At the r²SCAN level, CaCdBe(SO4)F4 in Amm2 shows a magnetic moment of 0.00 μB/atom. According to r²SCAN+rVV10, BiCs3O in P31, no. 144 has a magnetic moment of 0.00 μB/atom. According to HSE06, Be2CN4Si3 in P21, no. 4 has a magnetic moment of 0.00 μB/atom. At the r²SCAN level, AcVO4 in I41/a shows a magnetic moment of 0.00 μB/atom. According to HSE06, O12Sc4Zr3 in R3, no. 146 has a magnetic moment of 0.00 μB/atom. At the r²SCAN level, Ga3Pa in P63/mmc, no. 194 shows a magnetic moment of 0.00 μB/atom. According to r²SCAN+rVV10, Ca2Cl6Mg in C2/m, no. 12 has a magnetic moment of 0.00 μB/atom. According to r²SCAN, rock salt NTh in Fm-3m, no. 225 has a magnetic moment of 0.00 μB/atom. At the r²SCAN level, CaZr2N3 in P-3m1 shows a magnetic moment of 0.00 μB/atom. According to optB86b-vdW, As2Ca3S6 in P-1, no. 2 has a magnetic moment of 0.00 μB/atom. According to r²SCAN+rVV10, C7Hf8Na2O2 in R-3m, no. 166 has a magnetic moment of 0.00 μB/atom. At the r²SCAN+rVV10 level, Cs3H2Rb in R-3m, no. 166 shows a magnetic moment of 0.00 μB/atom. At the r²SCAN level, N4Tc2Ti in Pnnm, no. 58 (remark: the magnetic order is undecided) shows a magnetic moment of 0.00 μB/atom. According to r²SCAN+rVV10, GdIn13Se21 in R3 (remark: the magnetic order is undecided) has a magnetic moment of 0.20 μB/atom. According to r²SCAN+U, Ca6CoCr5O24 in I-4m2 (remark: the magnetic order is undecided) has a magnetic moment of 0.03 μB/atom. According to r²SCAN, ε-Ag3Sn has a magnetic moment of 0.00 μB/atom. At the r²SCAN level, NiO3Tl in Pnma, no. 62 shows a magnetic moment of 0.20 μB/atom. According to r²SCAN+U+rVV10, F15LiTiV2 in R3c, no. 161 has a magnetic moment of 0.00 μB/atom. According to r²SCAN, NaO3W in C2/m, no. 12 has a magnetic moment of 0.00 μB/atom. According to r²SCAN, NbPt4Ta in C2/m, no. 12 has a magnetic moment of 0.00 μB/atom. At the r²SCAN level, AsOsPSi in Pnma, no. 62 shows a magnetic moment of 0.00 μB/atom. According to r²SCAN+rVV10, Hg10PbS8TcTe4 in P1, no. 1 has a magnetic moment of 0.00 μB/atom. According to r²SCAN+U+rVV10, CrCuO4 in P21/m, no. 11 has a magnetic moment of 0.00 μB/atom. At the HSE06 level, Hf3La4O12 in P-1, no. 2 shows a magnetic moment of 0.00 μB/atom.